Q: What does r²SCAN give for Y12Ni6Te (Im-3)?
A: The formation energy is -0.40 eV/atom.

Task: estimate the r²SCAN result for Hf2Sn (Cmmm).
Answer: formation energy -0.33 eV/atom

Task: estimate the r2SCAN+rVV10 result for Ag2BaGaTe4 (I-42m).
Answer: formation energy -0.67 eV/atom

Task: estimate the r²SCAN result for Gd2PtRu (P4/mmm).
Answer: formation energy -0.76 eV/atom